{"formula": "gas-phase abstraction Ni(EtCp)2 + CH3 → Ni(cyclo[C(CH2CH2)CHCHCHCH])(EtCp) + CH4", "xc": "transition-state theory with Eckart tunneling on PBE0-D3(BJ)//ωB97X-D3(BJ)", "remark": "not checked against measurements; spin-contaminated", "log10 of the high-pressure-limit rate constant (cm³ molecule⁻¹ s⁻¹) at 100 °C": -18.7, "log10 of the high-pressure-limit rate constant (cm³ molecule⁻¹ s⁻¹) at 200 °C": -17.8, "log10 of the high-pressure-limit rate constant (cm³ molecule⁻¹ s⁻¹) at 300 °C": -17.1, "log10 of the high-pressure-limit rate constant (cm³ molecule⁻¹ s⁻¹) at 400 °C": -16.6}
{"formula": "diffusion of the interstitial B along the coincidence interface of Al3Sc(111) with Ta-terminated WC-type TaN(0001)", "case": "1:4 coincidence cell, rotation angle 0°, TaN strained by -1.6% and -1.6%", "xc": "DFT-r2SCAN", "remark": "this method missed its lab check; an idealized interface", "segregation energy referenced to the identical defect in bulk Al3Sc (negative values favor segregation) [eV]": -0.92}
{"formula": "zirconium(IV) silicate (ZrSiO4)", "sg": "#141", "case": "N_{O}, charge +3, spin 1, about C1 symmetry, nucleus: Si with 4 O at 1.58 to 1.77 Å, 2.41 Å from the atom with the most spin", "xc": "DFT-HSE06", "remark": "this charge is never the stable one; a lower, rearranged state exists", "∫(ρ↑ − ρ↓) dV over the atom's Voronoi cell [electrons]": 0.019, "s-projected spin magnetization within the atom's PAW sphere [electrons]": 0.005, "integrated p spin density inside the atomic PAW sphere [electrons]": 0.008, "integrated d spin density inside the atomic PAW sphere [electrons]": 0.005}
{"formula": "the reaction CH2CHCH* → CH2CCH* + H* on Al/Rh-terminated RhAl(110) precovered with 5.9 Al(CH3) per nm²", "case": "1.01 nm² cell", "xc": "harmonic transition-state theory on rev-vdW-DF2", "remark": "this method missed its lab check on clean surfaces' barriers; an adsorbed state may be short-lived; the barrier may be far too high, as the path may not begin at the reactant's lowest pose; the layer rearranges into a higher form than its reference, and a lower one may exist; only an estimate, as no saddle converged", "log10 of the site-normalized backward rate constant in s⁻¹ at unit coverages, 300 °C": 6.1}
{"formula": "F on O's site in amorphous In-Ga oxide (In:Ga = 1:1)", "case": "at an O site originally bonded to Ga at 2.02 Å, In at 2.09 Å, In at 2.17 Å, In at 2.33 Å", "xc": "DFT-r2SCAN", "remark": "a learned potential made the glass; not checked against measurements; one site in one model", "Fermi level, counted upwards from the conduction band minimum, at which the ion takes two electrons and parts into a neutral O vacancy and a distant ion (charge +1) [eV]": 0.37}
{"formula": "bimolecular gas-phase exchange RuOF4 + Al(CH3)2Cl → RuOClF3 + Al(CH3)2F", "xc": "PBE0-D3(BJ)//ωB97X-D3(BJ)", "remark": "not checked against measurements", "relative enthalpy ΔH of the singlet TS in step 1 of 2 at 298 K (separated reactants as zero) [kJ mol⁻¹]": -39.8}
{"formula": "a-Ga-Zn-O (cation ratio Ga:Zn = 1:2)", "case": "O atom (bonded to 2 Ga and 1 Zn; 2.82 Å from the defect) at an O vacancy (charge 0; the missing O was bonded to 1 Ga and 3 Zn; nearest metals Ga at 1.4 Å, Zn at 1.6 Å, Zn at 2.2 Å, Zn at 2.3 Å and Zn at 3.2 Å)", "xc": "LAK on r²SCAN geometries", "remark": "such values missed their lab check; a learned potential made the glass", "¹⁷O quadrupolar coupling constant C_Q [MHz]": 4.22}
{"formula": "a-In-Zn-O (cation ratio In:Zn = 1:1)", "case": "Zn atom (bonded to 4 O; to 5 O without the defect; 2.46 Å from the defect) at an O vacancy (charge +2; the missing O was bonded to 2 In and 2 Zn; nearest metals In at 2.2 Å, Zn at 2.3 Å, Zn at 2.5 Å, In at 2.7 Å and Zn at 2.9 Å)", "xc": "HSE06 on r²SCAN geometries", "remark": "such values missed their lab check; a learned potential made the glass; includes a lasting rearrangement of the glass", "⁶⁷Zn quadrupole coupling C_Q (eQV_zz/h) [MHz]": 40.9}
{"formula": "interstitial C close to the interface of a nitrided SiO2 layer on 4H-SiC(11-20)", "case": "distance 0.9 Å into a-SiO2 from interface 2, bonding: 1 N (q = +2), 1 H + 1 O + 2 Si (q = -2)", "xc": "TASK", "remark": "one site in one model; the same calculation in HSE06 missed its lab check", "U_eff (q = +1) [eV]": 0.40}
{"formula": "hafnium zirconate (HfZrO4)", "sg": "#7", "case": "nearest-neighbor F_{O}–Mg_{Hf} pair, polar orthorhombic phase, Hf and Zr in alternate (001) planes, charge 0, spin 1/2, on the O site with 1 Hf and 2 Zr at a mean 2.11 Å, about C1 symmetry, nucleus: Mg with 6 O at 2.09 to 2.34 Å and 1 F at 2.28 Å, part of the defect, 2.1 Å from the atom with the most spin", "xc": "DD-PBE0 on HSE06 geometries", "remark": "this charge is never the stable one", "e²qQ/h for ²⁵Mg [MHz]": 8.68, "∫(ρ↑ − ρ↓) dV over the atom's Voronoi cell [electrons]": -0.005}
{"formula": "GaN(0001) with three F for every four top Ga atoms", "case": "reaction Ga* + F* + Si(CH3)3(OCH3)(g) → Ga(OCH3)* + SiF(CH3)3(g) at a top Ga atom (originally bonded to 3 N and 3 F), cell area 1.40 nm²", "xc": "ωB97M-V//r²SCAN+rVV10", "remark": "not checked against measurements; the polar slab has an unscreened field", "ligand uptake energy (negative = exothermic) [eV]": -0.78}
{"formula": "Al3Sc", "sg": "Pm-3m", "case": "randomly placed Nb atoms on Sc sites, 5.8 per 100 lattice sites, or 23% of the Sc sites, atoms at rest, averaged over directions", "xc": "r²SCAN + Kubo-Greenwood on PBEsol geometries", "electrical resistivity in the T → 0 limit [μΩ·cm]": 31.4, "ρ_res/c (c = defect concentration) [μΩ cm per % of sites]": 5.4}
{"formula": "gaseous trimethylborane (BMe3)", "case": "C atom (bonded to 3 H and B; one of 3 alike), isolated molecule", "xc": "all-electron r²SCAN ΔSCF on r²SCAN+rVV10 geometries", "shift in C 1s core ionisation energy relative to carbon attached to 4 H in CH4 gas [eV]": -0.96}
{"formula": "o-hafnium(IV) oxide", "sg": "#29", "case": "nearest-neighbor Sc_{Hf}–Va_{O} pair, global-minimum configuration found for each charge state", "xc": "DFT-HSE06", "remark": "not checked against measurements", "ΔV_rel (q = +1, E_F = E_V) [Å3]": 0.3, "Ω_rel for q = +1 with E_F at the conduction-band minimum [Å3]": 1.8, "gradient of formation energy against tensile biaxial strain, (001) plane, charge +1, p-type limit (E_F at VBM) [meV/%]": 44, "strain derivative of the defect formation energy under uniaxial tension along [100], charge state +1, Fermi level at the VBM [meV/%]": 9}
{"formula": "Re3/Ta(110)", "case": "most stable configuration found, no reaction with the surface", "xc": "r²SCAN+rVV10", "remark": "this method missed its lab check", "energy gain per atom on clustering of isolated adatoms (positive if clustering is favorable) [eV]": 0.06, "dissociation energy for loss of one atom as an isolated adatom [eV]": 0.31, "formation energy per atom relative to the bulk metal [eV]": 0.90, "binding energy per atom relative to free atoms (positive = bound) [eV]": 7.06}
{"formula": "hydroxylated alpha-phase Al2O3 (0001) with 15.3 × 10¹⁴ bridging OH groups per cm²", "case": "Ru atom (in a molecule with no bond to the surface; bonded to 10 C) of intact adsorbed RuCp2, adsorbed at an areal density of 0.73/nm²", "xc": "r²SCAN ΔSCF on r²SCAN+rVV10 geometries", "remark": "not checked against measurements; less sure for a transition metal in a compound", "core-level Ru 3d5/2 binding-energy shift (relative to Ru bonded to 10 C in gaseous RuCp2) [eV]": -0.83, "initial-state part of the Ru 3d5/2 shift (relative to Ru bonded to 10 C in gaseous RuCp2) [eV]": -0.10, "final-state (screening) part of the Ru 3d5/2 shift (relative to Ru bonded to 10 C in gaseous RuCp2) [eV]": -0.73}
{"formula": "organosilicate glass (SiCOH) with one methyl group to three Si (modelled as Si30C10O55H30)", "case": "reaction Si-O + HBr → Si-Br + H-O of one molecule with one Si-O bond, lowest found in a search over such bonds", "xc": "r²SCAN+rVV10", "remark": "barely checked against measurements; the glass is a bond-switching model; probably about 0.2 eV too low, to judge by coupled cluster on molecules; the attacked bond doesn't fully break", "ΔE‡ (relative to the separated gas molecule and glass) [eV]": 0.66}
{"formula": "gaseous TiI4", "case": "name: titanium tetraiodide", "xc": "G0W0@ωB97X-D3(BJ)//ωB97X-D3(BJ)", "remark": "not checked against measurements", "IE of occupied level 1, numbered from the top with degenerate levels merged [eV]": 9.5, "IE of occupied level 2, numbered from the top with degenerate levels merged [eV]": 10.7, "IE of occupied level 3, numbered from the top with degenerate levels merged [eV]": 10.9, "IE of occupied level 4, numbered from the top with degenerate levels merged [eV]": 11.1, "IE of occupied level 5, numbered from the top with degenerate levels merged [eV]": 12.1, "IE of occupied level 6, numbered from the top with degenerate levels merged [eV]": 21.0}
{"formula": "pristine 4H-SiC(11-20) slab after HCl adsorption at 3.7 per nm²", "case": "cell area 1.07 nm²", "xc": "r²SCAN+rVV10", "mean net atomic charge (Bader) of added H with 1 C neighbours [e]": 0.09, "mean H-C bond length for added H bonded to 1 C [Å]": 1.095}
{"formula": "monoclinic zirconium(IV) oxide", "case": "nearest-neighbor Hf_{Zr}–F_{i} pair, charge -1, atom: Hf with 7 O at 2.05 to 2.26 Å, part of the defect", "xc": "DFT-r2SCAN", "net Bader charge on Hf in the ground state [e]": 2.64}
{"formula": "clean InAs (110) facet", "case": "reaction AsH3(g) → AsH2* + H* (dissociative adsorption; AsH2 goes to the In atom and H to the As atom) at two bonded surface atoms (bare In and bare As), surface supercell of 1.57 nm²", "xc": "r²SCAN+rVV10", "remark": "not checked against measurements", "reactant adsorption energy (negative if bound) [eV]": -0.59, "reaction energy relative to the separated reactants [eV]": -0.69}
{"formula": "Re(0001) with its terrace covered by 3.8 F per nm²", "case": "etch step *ReF3 + *F → ReF4(g) (the Re is an adatom, and takes F from the terrace), cell area 1.05 nm²", "xc": "rev-vdW-DF2//r²SCAN+rVV10", "remark": "not checked against measurements; a structure isn't fully relaxed; the path was followed in a higher electronic state", "activation energy E_a [eV]": 0.69}
{"formula": "glassy MgAl2O4", "case": "reaction Mg-O + HF → Mg-F + H-O of one molecule with one Mg-O bond, for the bond with the lowest-lying transition state identified", "xc": "r²SCAN+rVV10", "remark": "barely checked against measurements; a learned potential made the glass; probably about 0.2 eV too low, to judge by coupled cluster on molecules; the search is unsure in glasses with a metal; the molecule may have easier ways to react; the attacked bond doesn't fully break; includes the molecule's move from another atom, where it may react more easily", "transition-state energy above the molecule's lowest state beside the bond [eV]": 0.12}
{"formula": "amorphous SiO2 with 4.1 OH per nm²", "case": "band of the antisymmetric C-H stretch of CH3 bonded to Si (4 modes per cell) at the reacting site after the step O-H* + SiMe3(OEt) → O-SiMe2(OEt)* + CH4, 1.5 nm² cell", "xc": "r²SCAN+rVV10", "remark": "such values missed their lab check in r2SCAN+rVV10; one small patch, and a learned potential made the glass; the product may have lower forms", "harmonic vibrational frequency (intensity-weighted average) [cm^-1]": 3113, "ν_anh (Morse estimate) [cm^-1]": 2987, "ν̃_harm with H replaced by ²H [cm^-1]": 2302}
{"formula": "amorphous La2O3", "case": "reaction La-O + NH3 → La-NH2 + H-O of one molecule with one La-O bond, at one 2.34 Å bond picked as typical, with the attacked La bonded to 7 O, and the leaving O to 4 La at angles of 96°, 102° and 102° to the bond", "xc": "r²SCAN+rVV10", "remark": "not checked against measurements; a learned potential made the glass; other bonds change too; the search is unsure in glasses with a metal", "relative energy ΔE of the reactant complex (free gas + empty glass = 0) [eV]": -0.22}
{"formula": "gaseous Mg(SiH3)Cl", "case": "name: chloro(silyl)magnesium", "xc": "binary-encounter-Bethe (BEB) theory on G0W0 levels//ωB97X-D3(BJ)", "remark": "not checked against measurements", "incident electron energy at maximum ionization cross section [eV]": 56}
{"formula": "cubic SrTiO3 (Pm-3m) doped with H on 4.17% of the O sites (2.1×10²¹ cm⁻³)", "case": "periodic dopants in the neutral charge state, lattice vectors of the r2SCAN-relaxed undoped host, spin-orbit effects omitted", "xc": "LAK on r²SCAN geometries", "remark": "not checked against measurements", "dopant-induced energy shift of the lowest-lying state split from the valence-band edge [eV]": -0.581, "share of the valence-band-edge spectral weight in the lowest split level [%]": 8, "doping-induced shift of the second-lowest VBM-derived level [eV]": -0.373, "VBM spectral weight (second split component from the bottom) [%]": 9, "doping shift of the third-lowest level of the split valence-band edge [eV]": -0.075, "spectral weight of the third-lowest component of the split valence band edge [%]": 38}
{"formula": "the aqueous cleavage of the Si-O bond of Si(NH2)2(OH)-OSiH3 (a cluster model of silicon oxynitride) by HF with HCl", "case": "3 further explicit waters, etchant at 1 mol/L, its parts already together, associative path", "xc": "LC-ωPBE-D3(BJ)/SMD//B3LYP-D4", "remark": "this method missed its lab check; probably overstates the barrier, as another protonated group would leave first; another path, with a much lower barrier, may be taken instead", "Gibbs free energy of activation ΔG‡ at 25 °C for the greatest climb from the reactants or any previously reached minimum [kJ mol⁻¹]": 33.7, "log10 of the pseudo-first-order Eyring rate constant per bond in s⁻¹ at 25 °C and 1 mol/L preassociated etchant": 6.9}
{"formula": "Si dangling bond back-bonded to two Si and one O near the HfO2/Si(001) interface", "case": "0.4 Å into the Si from interface 1, the upper (001) face of Si against HfO2, total charge 0, reaction: Si• + HCl → Si-Cl + H", "xc": "r²SCAN+rVV10", "remark": "one path at one site in one model; the released atom ends up bonded, not free; a doubtful saddle; no saddle lies above both ends; more than one step, with one saddle converged; the path dips below its end; the products have a lower arrangement; not checked against measurements", "E_TS − E_FS [eV]": 0.88}
{"formula": "Ge(111), with one H on each top Ge atom", "case": "etch step (*Ge)GeF3 → *GeF + GeF2(g) (GeF2 leaving; once the site has reacted with 2 HF), 1.25 nm² cell", "xc": "r²SCAN+rVV10", "Ge-F distance at the transition state (a bond that the reaction forms) [Å]": 2.92, "germanium–fluorine separation in the transition state for the bond that breaks [Å]": 1.86, "TS bond distance of the Ge–Ge bond cleaved in the reaction [Å]": 3.54}
{"formula": "bare RuO2(110)", "case": "ordered monolayer of the alcohol C4H10O (R-OH → RO* + H*, R = butyl, H* on a surface anion), 3.4 molecules per nm², 2 per cell", "xc": "rev-vdW-DF2", "remark": "this kind of calculation missed its lab check; r2SCAN+rVV10's magnetism here may be an artefact; without spin, though the layer may be magnetic", "coating thickness t (highest atom of the surface before coating to highest atom of the monolayer, H ignored) [Å]": 3.7}
{"formula": "amorphous In-Ga-Zn oxide (In:Ga:Zn = 2:1:3)", "case": "O atom (bonded to 3 In and 1 Zn; 3.17 Å from the defect) at an O vacancy (charge 0; the missing O was bonded to 1 In and 2 Zn; nearest metals Zn at 1.2 Å, In at 1.8 Å, Zn at 2.5 Å, Zn at 3.3 Å and Zn at 3.3 Å)", "xc": "LAK on r²SCAN geometries", "remark": "such values missed their lab check; a learned potential made the glass", "¹⁷O quadrupolar coupling constant C_Q [MHz]": -3.48}